Calculated properties

r2SCAN meta-GGA gives Al14Mg3O24 [Cm] a root-mean-square displacement of magnesium atoms along a at 298 K of 0.066 Å, a root-mean-square displacement of magnesium atoms along b at 298 K of 0.063 Å, an rms displacement of Mg along c at 298 K of 0.065 Å, a root-mean-square displacement of aluminum atoms along a at 298 K of 0.059 Å, a root-mean-square displacement of aluminum atoms along b at 298 K of 0.056 Å and an rms displacement of Al along c at 298 K of 0.059 Å. r2SCAN+U predicts that CoBaO2 [P3121] has an rms displacement of Ba along c at 298 K of 0.097 Å, a root-mean-square displacement of barium perpendicular to the c axis at 298 K of 0.102 Å, an rms displacement of Co along c at 298 K of 0.089 Å, a root-mean-square displacement of cobalt perpendicular to the c axis at 298 K of 0.087 Å, an rms displacement of O along c at 298 K of 0.111 Å and a root-mean-square displacement of oxygen perpendicular to the c axis at 298 K of 0.115 Å. r2SCAN meta-GGA predicts that zircon-type HfSiO4 has an rms displacement of Hf along c at 298 K of 0.048 Å, a root-mean-square displacement of hafnium perpendicular to the c axis at 298 K of 0.051 Å, an rms displacement of Si along c at 298 K of 0.046 Å, a root-mean-square displacement of silicon perpendicular to the c axis at 298 K of 0.055 Å, an rms displacement of O along c at 298 K of 0.063 Å and a root-mean-square displacement of oxygen perpendicular to the c axis at 298 K of 0.075 Å. r2SCAN meta-GGA gives Sr5O13P3 [P63/m] an rms displacement of Sr along c at 298 K of 0.081 Å, a root-mean-square displacement of strontium perpendicular to the c axis at 298 K of 0.094 Å, an rms displacement of P along c at 298 K of 0.072 Å, a root-mean-square displacement of phosphorus perpendicular to the c axis at 298 K of 0.075 Å, an rms displacement of O along c at 298 K of 0.127 Å and a root-mean-square displacement of oxygen perpendicular to the c axis at 298 K of 0.112 Å. r2SCAN meta-GGA predicts that Ca5Ge2P6 [Pbam] has a root-mean-square displacement of phosphorus atoms along a at 298 K of 0.088 Å, a root-mean-square displacement of phosphorus atoms along b at 298 K of 0.092 Å and an rms displacement of P along c at 298 K of 0.089 Å. r2SCAN meta-GGA predicts that Cu6TaNbS8 [P-4m2] has an rms displacement of S along c at 298 K of 0.098 Å and a root-mean-square displacement of sulfur perpendicular to the c axis at 298 K of 0.099 Å. r2SCAN+rVV10 gives Ca2Sr2Sb2O [I4/mmm] an rms displacement of Sr along c at 298 K of 0.102 Å, a root-mean-square displacement of strontium perpendicular to the c axis at 298 K of 0.098 Å, an rms displacement of Ca along c at 298 K of 0.097 Å, a root-mean-square displacement of calcium perpendicular to the c axis at 298 K of 0.087 Å, an rms displacement of Sb along c at 298 K of 0.087 Å and a root-mean-square displacement of antimony perpendicular to the c axis at 298 K of 0.088 Å. r2SCAN meta-GGA gives CuEr3GeS7 [P63] an rms displacement of Er along c at 298 K of 0.101 Å, a root-mean-square displacement of erbium perpendicular to the c axis at 298 K of 0.088 Å, an rms displacement of Cu along c at 298 K of 0.147 Å, a root-mean-square displacement of copper perpendicular to the c axis at 298 K of 0.090 Å, an rms displacement of Ge along c at 298 K of 0.074 Å and a root-mean-square displacement of germanium perpendicular to the c axis at 298 K of 0.085 Å. r2SCAN meta-GGA predicts that Ho3PrS6 [P21/m] has a root-mean-square displacement of sulfur atoms along a at 298 K of 0.086 Å, a root-mean-square displacement of sulfur atoms along b at 298 K of 0.086 Å and an rms displacement of S along c at 298 K of 0.085 Å. r2SCAN meta-GGA predicts that In3Co [P42/mnm] has an rms displacement of Co along c at 298 K of 0.083 Å, a root-mean-square displacement of cobalt perpendicular to the c axis at 298 K of 0.076 Å, an rms displacement of In along c at 298 K of 0.114 Å and a root-mean-square displacement of indium perpendicular to the c axis at 298 K of 0.106 Å. r2SCAN meta-GGA gives Co2N [Pnnm] a root-mean-square displacement of cobalt atoms along a at 298 K of 0.076 Å, a root-mean-square displacement of cobalt atoms along b at 298 K of 0.076 Å, an rms displacement of Co along c at 298 K of 0.072 Å, a root-mean-square displacement of nitrogen atoms along a at 298 K of 0.077 Å, a root-mean-square displacement of nitrogen atoms along b at 298 K of 0.073 Å and an rms displacement of N along c at 298 K of 0.067 Å. r2SCAN+U gives TaMnLaSrO6 [Pc] a root-mean-square displacement of oxygen atoms along a at 298 K of 0.088 Å, a root-mean-square displacement of oxygen atoms along b at 298 K of 0.090 Å and an rms displacement of O along c at 298 K of 0.089 Å. r2SCAN meta-GGA gives YPS4 [I41/acd] an rms displacement of Y along c at 298 K of 0.092 Å, a root-mean-square displacement of yttrium perpendicular to the c axis at 298 K of 0.102 Å, an rms displacement of P along c at 298 K of 0.085 Å, a root-mean-square displacement of phosphorus perpendicular to the c axis at 298 K of 0.096 Å, an rms displacement of S along c at 298 K of 0.107 Å and a root-mean-square displacement of sulfur perpendicular to the c axis at 298 K of 0.114 Å. r2SCAN meta-GGA gives hexagonal GaYO3 [P63cm] an rms displacement of Y along c at 298 K of 0.069 Å, a root-mean-square displacement of yttrium perpendicular to the c axis at 298 K of 0.057 Å, an rms displacement of Ga along c at 298 K of 0.053 Å, a root-mean-square displacement of gallium perpendicular to the c axis at 298 K of 0.069 Å, an rms displacement of O along c at 298 K of 0.067 Å and a root-mean-square displacement of oxygen perpendicular to the c axis at 298 K of 0.073 Å. r2SCAN+U+rVV10 gives CrSiF6·4H2O [P21/c] a root-mean-square displacement of chromium atoms along a at 298 K of 0.127 Å, a root-mean-square displacement of chromium atoms along b at 298 K of 0.106 Å, an rms displacement of Cr along c at 298 K of 0.117 Å, a root-mean-square displacement of hydrogen atoms along a at 298 K of 0.214 Å, a root-mean-square displacement of hydrogen atoms along b at 298 K of 0.176 Å and an rms displacement of H along c at 298 K of 0.189 Å. r2SCAN+rVV10 predicts that NaBr·2H2O [P21/c] has a root-mean-square displacement of sodium atoms along a at 298 K of 0.186 Å, a root-mean-square displacement of sodium atoms along b at 298 K of 0.164 Å, an rms displacement of Na along c at 298 K of 0.168 Å, a root-mean-square displacement of oxygen atoms along a at 298 K of 0.184 Å, a root-mean-square displacement of oxygen atoms along b at 298 K of 0.183 Å and an rms displacement of O along c at 298 K of 0.186 Å. r2SCAN meta-GGA predicts that tetragonal TiPbO3 [P4mm] has an rms displacement of Pb along c at 298 K of 0.088 Å, a root-mean-square displacement of lead perpendicular to the c axis at 298 K of 0.091 Å, an rms displacement of Ti along c at 298 K of 0.080 Å, a root-mean-square displacement of titanium perpendicular to the c axis at 298 K of 0.064 Å, an rms displacement of O along c at 298 K of 0.098 Å and a root-mean-square displacement of oxygen perpendicular to the c axis at 298 K of 0.089 Å. r2SCAN+U gives FeEuTeO6 [P-31c] an rms displacement of O along c at 298 K of 0.088 Å and a root-mean-square displacement of oxygen perpendicular to the c axis at 298 K of 0.083 Å. r2SCAN meta-GGA gives Pu(BH4)2 [R-3m] an rms displacement of Pu along c at 298 K of 0.098 Å, a root-mean-square displacement of plutonium perpendicular to the c axis at 298 K of 0.115 Å, an rms displacement of B along c at 298 K of 0.099 Å, a root-mean-square displacement of boron perpendicular to the c axis at 298 K of 0.118 Å, an rms displacement of H along c at 298 K of 0.176 Å and a root-mean-square displacement of hydrogen perpendicular to the c axis at 298 K of 0.178 Å. r2SCAN meta-GGA gives WHfSrO6 [P-31c] an rms displacement of O along c at 298 K of 0.097 Å and a root-mean-square displacement of oxygen perpendicular to the c axis at 298 K of 0.096 Å. r2SCAN meta-GGA predicts that CrAlSe3 [Pnma] has a root-mean-square displacement of selenium atoms along a at 298 K of 0.102 Å, a root-mean-square displacement of selenium atoms along b at 298 K of 0.093 Å and an rms displacement of Se along c at 298 K of 0.101 Å. r2SCAN+rVV10 predicts that rhombohedral CsGeCl3 [R3m] has an rms displacement of Cs along c at 298 K of 0.204 Å, a root-mean-square displacement of cesium perpendicular to the c axis at 298 K of 0.198 Å, an rms displacement of Ge along c at 298 K of 0.135 Å, a root-mean-square displacement of germanium perpendicular to the c axis at 298 K of 0.137 Å, an rms displacement of Cl along c at 298 K of 0.209 Å and a root-mean-square displacement of chlorine perpendicular to the c axis at 298 K of 0.208 Å. r2SCAN meta-GGA gives Au3Sc [Pmmn] a root-mean-square displacement of scandium atoms along a at 298 K of 0.085 Å, a root-mean-square displacement of scandium atoms along b at 298 K of 0.087 Å, an rms displacement of Sc along c at 298 K of 0.083 Å, a root-mean-square displacement of gold atoms along a at 298 K of 0.090 Å, a root-mean-square displacement of gold atoms along b at 298 K of 0.094 Å and an rms displacement of Au along c at 298 K of 0.084 Å. r2SCAN meta-GGA gives Ga2InN3 [Cmc21] a root-mean-square displacement of indium atoms along a at 298 K of 0.064 Å, a root-mean-square displacement of indium atoms along b at 298 K of 0.065 Å, an rms displacement of In along c at 298 K of 0.069 Å, a root-mean-square displacement of gallium atoms along a at 298 K of 0.060 Å, a root-mean-square displacement of gallium atoms along b at 298 K of 0.060 Å and an rms displacement of Ga along c at 298 K of 0.062 Å.